| formula | space group | functional | calculated band gap [eV] |
|---|---|---|---|
| WRh3 | Pm-3m | HSEsol | 0.00 |